Simulation summary

Boltzmann equation in r2SCAN gives SiO2 (silicon dioxide) (C2/m, no. 12) (temperature: 300) an isotropic average of the lattice thermal conductivity at 300 K at the r2SCAN level of 5.28 W/m-K, a minimum principal component of κ_ph(300 K) from the BTE at the r²SCAN level of 4.17 W/m-K, a ratio of κ_L in the most conductive direction to that in the least conductive at 300 K (Boltzmann transport, r²SCAN) of 1.63, a mode-averaged phonon linewidth normalized by frequency at 300 K with the r2SCAN meta-GGA of 1.3 % and an off-diagonal fraction κ_OD/κ_L at 300 K (BTE, r2SCAN) of 18.00 %. Experiment gives SiO2 (amorphous, fused quartz) a thermal conductivity of 1.38 W/(m K) (300 K).
Boltzmann equation in r2SCAN gives ZnBe2O3 (Cmc21, no. 36) (temperature: 300) an isotropic average of the lattice thermal conductivity at 300 K at the r2SCAN level of 32.1 W/m-K, a minimum principal component of κ_ph(300 K) from the BTE at the r²SCAN level of 29.23 W/m-K, a ratio of κ_L in the most conductive direction to that in the least conductive at 300 K (Boltzmann transport, r²SCAN) of 1.17, a r2SCAN Boltzmann-equation mean phonon linewidth relative to frequency at 300 K of 0.78 % and an off-diagonal fraction κ_OD/κ_L at 300 K (BTE, r2SCAN) of 1.20 %.
Boltzmann equation in r2SCAN predicts that PbPtS (P213, no. 198) (temperature: 300) has an isotropic average of the lattice thermal conductivity at 300 K at the r2SCAN level of 8.12 W/m-K, a minimum principal component of κ_ph(300 K) from the BTE at the r²SCAN level of 8.12 W/m-K, a ratio of κ_L in the most conductive direction to that in the least conductive at 300 K (Boltzmann transport, r²SCAN) of 1.00, a mode-averaged phonon linewidth normalized by frequency at 300 K with the r2SCAN meta-GGA of 0.4 % and an off-diagonal fraction κ_OD/κ_L at 300 K (BTE, r2SCAN) of 0.80 %.
Boltzmann equation in r2SCAN predicts that GaAl4As5 (R3m) (temperature: 300) has an isotropic average of the lattice thermal conductivity at 300 K at the r2SCAN level of 45.6 W/m-K, a minimum principal component of κ_ph(300 K) from the BTE at the r²SCAN level of 28.64 W/m-K, a ratio of κ_L in the most conductive direction to that in the least conductive at 300 K (Boltzmann transport, r²SCAN) of 1.89, a r2SCAN Boltzmann-equation mean phonon linewidth relative to frequency at 300 K of 0.30 % and an off-diagonal fraction κ_OD/κ_L at 300 K (BTE, r2SCAN) of 0.00 %.
Boltzmann equation in r2SCAN predicts that chalcopyrite magnesium silicon phosphide (I-42d, no. 122) (temperature: 300) has an isotropic average of the lattice thermal conductivity at 300 K at the r2SCAN level of 26.5 W/m-K, a minimum principal component of κ_ph(300 K) from the BTE at the r²SCAN level of 26.11 W/m-K, a ratio of κ_L in the most conductive direction to that in the least conductive at 300 K (Boltzmann transport, r²SCAN) of 1.02, a r2SCAN Boltzmann-equation mean phonon linewidth relative to frequency at 300 K of 0.58 % and an off-diagonal fraction κ_OD/κ_L at 300 K (BTE, r2SCAN) of 0.85 %.
Boltzmann equation in r2SCAN predicts that MgSc2S4 (magnesium scandium sulfide) (Fd-3m, no. 227) (temperature: 300) has an isotropic average of the lattice thermal conductivity at 300 K at the r2SCAN level of 10.3 W/m-K, a minimum principal component of κ_ph(300 K) from the BTE at the r²SCAN level of 10.31 W/m-K, a ratio of κ_L in the most conductive direction to that in the least conductive at 300 K (Boltzmann transport, r²SCAN) of 1.00, a r2SCAN Boltzmann-equation mean phonon linewidth relative to frequency at 300 K of 1.11 % and an off-diagonal fraction κ_OD/κ_L at 300 K (BTE, r2SCAN) of 4.47 %.
Boltzmann equation in r2SCAN gives ScAlF6 (R-3, no. 148) (temperature: 300) an isotropic average of the lattice thermal conductivity at 300 K at the r2SCAN level of 5.6 W/m-K, a minimum principal component of κ_ph(300 K) from the BTE at the r²SCAN level of 5.08 W/m-K, a ratio of κ_L in the most conductive direction to that in the least conductive at 300 K (Boltzmann transport, r²SCAN) of 1.32, a r2SCAN Boltzmann-equation mean phonon linewidth relative to frequency at 300 K of 2.19 % and an off-diagonal fraction κ_OD/κ_L at 300 K (BTE, r2SCAN) of 7.58 %.
Boltzmann equation in r2SCAN gives NiGeO3 (R-3, no. 148) (temperature: 300) (remark: without scattering by spins) an isotropic average of the lattice thermal conductivity at 300 K at the r2SCAN level of 17.6 W/m-K, a minimum principal component of κ_ph(300 K) from the BTE at the r²SCAN level of 16.19 W/m-K and a ratio of κ_L in the most conductive direction to that in the least conductive at 300 K (Boltzmann transport, r²SCAN) of 1.13.
Boltzmann equation in r2SCAN predicts that chalcopyrite copper aluminum sulfide (temperature: 300) has an isotropic average of the lattice thermal conductivity at 300 K at the r2SCAN level of 7 W/m-K, a minimum principal component of κ_ph(300 K) from the BTE at the r²SCAN level of 6.86 W/m-K, a ratio of κ_L in the most conductive direction to that in the least conductive at 300 K (Boltzmann transport, r²SCAN) of 1.03, a r2SCAN Boltzmann-equation mean phonon linewidth relative to frequency at 300 K of 2.39 % and an off-diagonal fraction κ_OD/κ_L at 300 K (BTE, r2SCAN) of 1.83 %.
Boltzmann equation in r2SCAN predicts that Re2SiO6 (P-31m) (temperature: 300) has an isotropic average of the lattice thermal conductivity at 300 K at the r2SCAN level of 58.6 W/m-K, a minimum principal component of κ_ph(300 K) from the BTE at the r²SCAN level of 54.20 W/m-K, a ratio of κ_L in the most conductive direction to that in the least conductive at 300 K (Boltzmann transport, r²SCAN) of 1.12, a r2SCAN Boltzmann-equation mean phonon linewidth relative to frequency at 300 K of 0.40 % and an off-diagonal fraction κ_OD/κ_L at 300 K (BTE, r2SCAN) of 0.00 %.
Boltzmann equation in r2SCAN gives Ca2Tm3As3TeS (Cm, no. 8) (temperature: 300) an isotropic average of the lattice thermal conductivity at 300 K at the r2SCAN level of 4.49 W/m-K, a minimum principal component of κ_ph(300 K) from the BTE at the r²SCAN level of 3.22 W/m-K, a ratio of κ_L in the most conductive direction to that in the least conductive at 300 K (Boltzmann transport, r²SCAN) of 1.93, a mode-averaged phonon linewidth normalized by frequency at 300 K with the r2SCAN meta-GGA of 1.3 % and an off-diagonal fraction κ_OD/κ_L at 300 K (BTE, r2SCAN) of 2.91 %.
Boltzmann equation in r2SCAN gives Mg2Mn3Mo5N10 (R3m, no. 160) (temperature: 300) (remark: without scattering by spins) an isotropic average of the lattice thermal conductivity at 300 K at the r2SCAN level of 21.6 W/m-K, a minimum principal component of κ_ph(300 K) from the BTE at the r²SCAN level of 7.34 W/m-K and a ratio of κ_L in the most conductive direction to that in the least conductive at 300 K (Boltzmann transport, r²SCAN) of 3.92.